- α-cristobalite SiO2(101) with 4.9 single silanols per nm², band of the O-H stretch of weakly hydrogen-bonded OH bonded to Si (the lower in wavenumber of 2 such; one mode per cell) at the reacting site before the step Zr-O-H* + HfCl4 → Zr-O-HfCl3* + HCl (earlier: ZrCl4 binds at O-H and loses Cl as HCl, then H2O replaces the grafted group's Cl with OH, releasing HCl (three times)), 1.6 nm² cell: rev-vdW-DF2 (remark: such values missed their lab check in r2SCAN+rVV10) harm. freq. 3529 cm^-1